{"compound": "Sr2ZrRuO6", "space_group": "I4/m", "system": "+1.6% uniaxial strain along [001]", "method": "GGA-PBEsol", "length of lattice vector a [Å]": 5.605, "lattice constant c [Å]": 8.202, "ρ [g/cc]": 5.974, "mean nearest-neighbour distance [Å]": 2.114, "smallest first-neighbour distance of zirconium [Å]": 2.059, "longest Zr–X distance (X = first-shell neighbor) [Å]": 2.097}